Within r2SCAN with HSE06 band edges, Er on Ga's site in zinc-blende GaAs (space group F-43m) (in the growth that favours it most) is found to have a formation energy with Fermi level at valence band top (charge +2) of 2.99 eV, a formation energy with Fermi level at valence band top (charge +1) of 2.38 eV and a formation energy with Fermi level at valence band top (charge 0) of 2.25 eV.